Computed values

With PBE0, we obtain for orthorhombic CuSi2P3 (Imm2) a calculated direct band gap of 1.010 eV.
With HSE06, we obtain for rhombohedral SrBaK2I6 (R3) a calculated direct band gap of 5.087 eV.
With HSE06, we obtain for tetragonal MgBa2S2I2 (I4/mmm) a calculated direct band gap of 3.617 eV.
Calculations on Al3P2As (Imm2) (-0.8% biaxial strain in the (001) plane) with DD-r2SCANH yield a calculated direct band gap of 2.480 eV.
With HSE06, we obtain for orthorhombic AlAgO2 a calculated direct band gap of 2.642 eV.
Calculations on orthorhombic As2Se3 (Pnma) with HSE06 yield a calculated direct band gap of 1.355 eV. In the lab, As2Se3 (phase not stated) shows a smallest direct gap of 2.2 eV (single crystal, optical absorption and photoconduction).
With PBEsol, we obtain for tetragonal Al2GaP2As (I-4m2) (+3% biaxial strain in the (001) plane) a calculated direct band gap of 1.165 eV.
With LDA, we obtain for triclinic WSc5YO12 (P1) (+2% biaxial strain in the (001) plane) a calculated direct band gap of 3.255 eV.